Crystal, Space group, experiment, Theory, Remark, Mass per unit volume [g cm⁻³]
rhombohedral Ba3LaInW2O12, "R3m, #160", -, r2SCAN, -, 7.77
NbSe2, P-6m2, "NbSe2 (hexagonal, P63/mmc): density 6.3 g/cm³ (298 K)", r2SCAN+rVV10, elastically unstable, 5.68
monoclinic La(SeO3)F, "P2_1/m, #11", -, r2SCAN, elastically unstable, 4.05
monoclinic CaFe(SO4)2, "C2/m, #12", -, r2SCAN+U, -, 3.14